{"formula": "Mn2CoAl3", "sg": "P4/mmm", "xc": "MVS", "remark": "doubtful", "density of states within about 0.2 eV of the Fermi level [states/eV per atom]": 0.506, "spin polarisation near the Fermi level [%]": -21.57, "largest spin moment on one atom [μB]": 3.131}
{"formula": "HgSb2Se2Cl2", "sg": "C2/m", "case": "+0.8% biaxial strain parallel to (001)", "xc": "DFT-r2SCAN", "remark": "doubtful", "mean electronic relative permittivity": 7.901, "long-wavelength refractive index (mean over directions)": 2.811}
{"formula": "Mn3Pt", "sg": "P63/mmc", "case": "on the lattice of Mn3Pb", "xc": "DFT-HSE06", "net moment [μB per atom]": 3.48}
{"formula": "KIrS2", "sg": "P3m1", "xc": "DFT-HSE06", "volume [Å³ per atom]": 21.7}